Computed values

Calculations on CdHg₃O₄ (Pm, No. 6) (+1% biaxial strain in the (010) plane) with rVV10 yield a min. optical phonon freq. at Γ (imag. as negative) of 42.24 1/cm.

With r2SCAN meta-GGA, we obtain for Al₃NP₂ (Imm2, No. 44) (at 20 GPa) a min. optical phonon freq. at Γ (imag. as negative) of 126.5 1/cm.

With r2SCAN meta-GGA, we obtain for LuPt₂Al₃ (P6/mmm, No. 191) a min. optical phonon freq. at Γ (imag. as negative) of 94.76 1/cm, a phonon contribution to the basal-plane electrical resistivity at 300 K of 35.58 μΩ cm, a phonon-limited electrical resistivity ρc at 300 K of 15.76 μΩ cm, an e-ph coupling constant of 0.840 and an electron mean free path at 300 K of 7.863 nm.

With r2SCAN meta-GGA, we obtain for V₂BC (Amm2, No. 38) a min. optical phonon freq. at Γ (imag. as negative) of 264.8 1/cm.

Calculations on 1T-NbSe₂ (+3.6% shear strain between [11-20] and [0001]) with vdW-DF-C09 yield a min. optical phonon freq. at Γ (imag. as negative) of 143.6 1/cm.

Calculations on PtGaSi (F-43m) with DFT (PBEsol) yield a min. optical phonon freq. at Γ (imag. as negative) of 184.7 1/cm and an electron mean free path at 300 K of 7.480 nm.

Calculations on Nb₂Cr₃Mo (R3̄m, No. 166) (+1% biaxial strain in the (0001) plane, other dimensions held) with r2SCAN meta-GGA yield a min. optical phonon freq. at Γ (imag. as negative) of 155.5 1/cm.

With DFT (PBEsol), we obtain for CaPbF6 (Fm-3m) (at 4 GPa) a min. optical phonon freq. at Γ (imag. as negative) of -78.29 1/cm, a mean clamped-ion dielectric constant of 2.102, an orientationally averaged refractive index in the long-wavelength limit of 1.450 and an optical birefringence (extraordinary minus ordinary) of 0.000.

Calculations on Ag₂Ga₂GeO₆ (C2/m, No. 12) (at 12 GPa) with PET-OMAD-S (machine-learned potential) yield a min. optical phonon freq. at Γ (imag. as negative) of 45.02 1/cm.

Calculations on Ga3PSb2 (P3m1) with DFT (PBEsol) yield a min. optical phonon freq. at Γ (imag. as negative) of 40.23 1/cm.

Calculations on L1₂-ordered Pt₃Ag (+2% uniaxial strain along [110], other dimensions held) with DFT (PBEsol) yield a min. optical phonon freq. at Γ (imag. as negative) of 115.4 1/cm.

Calculations on monoclinic NO₂ (at 6 GPa) with PET-MAD-S 1.6+D3(BJ) (machine-learned potential) yield a min. optical phonon freq. at Γ (imag. as negative) of 84.50 1/cm.

With HSE06 hybrid DFT, we obtain for Ti₂VSi₃ (Amm2, No. 38) (+1.6% biaxial strain in the (100) plane) a min. optical phonon freq. at Γ (imag. as negative) of 161.7 1/cm.

With HSE06+D3(BJ), we obtain for AuH₄WNS₄ (I4̄, No. 82) a min. optical phonon freq. at Γ (imag. as negative) of -178.5 1/cm.

Calculations on PtTe (R3̄m, No. 166) (+2.4% uniaxial strain along [1-100], other dimensions held) with rVV10 yield a min. optical phonon freq. at Γ (imag. as negative) of 76.42 1/cm.

Calculations on chalcopyrite AgGaSe₂ (+0.8% uniaxial strain along [110]) with HSE06 hybrid DFT yield a min. optical phonon freq. at Γ (imag. as negative) of 30.91 1/cm.

Calculations on Cd₃HgZn₂S₆ (P3m1, No. 156) with DFT (PBEsol) yield a min. optical phonon freq. at Γ (imag. as negative) of 23.35 1/cm.

Calculations on SnPb₄Se₄Te (R3m, No. 160) with rVV10 yield a min. optical phonon freq. at Γ (imag. as negative) of 30.49 1/cm.

With HSE06 hybrid DFT, we obtain for TiPS (Immm, No. 71) a min. optical phonon freq. at Γ (imag. as negative) of 150.3 1/cm.

Calculations on Ti2SiGe (Pmmm) with r2SCAN meta-GGA yield a min. optical phonon freq. at Γ (imag. as negative) of 90.05 1/cm.

Calculations on L12 Ag₃In (+3.38% shear strain between [001] and [110]) with DFT (PBEsol) yield a min. optical phonon freq. at Γ (imag. as negative) of 95.44 1/cm.

With DFT (PBEsol), we obtain for NbPd₂ (Immm, No. 71) (-3% biaxial strain in the (100) plane) a min. optical phonon freq. at Γ (imag. as negative) of 148.6 1/cm.

With DFT (PBEsol), we obtain for IrPdCuGa (F4̄3m, No. 216) (-1% biaxial strain in the (001) plane) a min. optical phonon freq. at Γ (imag. as negative) of 141.0 1/cm.

With DFT (PBEsol), we obtain for Zn₄Al₃GaAs₄O₄ (P1, No. 1) a min. optical phonon freq. at Γ (imag. as negative) of 69.85 1/cm.

Calculations on Li₂H₄O₂BrI (Pmm2, No. 25) with DFT (PBEsol) yield a min. optical phonon freq. at Γ (imag. as negative) of 44.92 1/cm, a mean clamped-ion dielectric constant of 3.288 and an orientationally averaged refractive index in the long-wavelength limit of 1.813.

With PET-OMat-S (machine-learned potential), we obtain for AlB₃P₂As₂ (Cmm2, No. 35) (on the lattice of AlB3P2Sb2) a min. optical phonon freq. at Γ (imag. as negative) of 152.3 1/cm.

Calculations on InGa₅PBi₅ (P3m1, No. 156) with PET-MAD-S 1.6 (machine-learned potential) yield a min. optical phonon freq. at Γ (imag. as negative) of 21.12 1/cm.

Calculations on inverse Heusler Fe₂CoGa with BEEF-vdW yield a min. optical phonon freq. at Γ (imag. as negative) of 203.5 1/cm.

With SevenNet-0 (machine-learned potential), we obtain for Pb₃Sn₂S₃Se₂ (R3m, No. 160) a min. optical phonon freq. at Γ (imag. as negative) of -41.17 1/cm.

With r2SCAN meta-GGA, we obtain for In₄P₂AsSb (P3m1, No. 156) (-2% biaxial strain in the (0001) plane) a min. optical phonon freq. at Γ (imag. as negative) of 30.55 1/cm.

With DFT (PBEsol), we obtain for Ca₂VAsO₇ (Cm, No. 8) (-0.5% uniaxial strain along [100]) a min. optical phonon freq. at Γ (imag. as negative) of 103.5 1/cm, a mean clamped-ion dielectric constant of 3.412 and an orientationally averaged refractive index in the long-wavelength limit of 1.847.

With N12, we obtain for GaAl₃N₃As (P3m1, No. 156) a min. optical phonon freq. at Γ (imag. as negative) of 54.70 1/cm.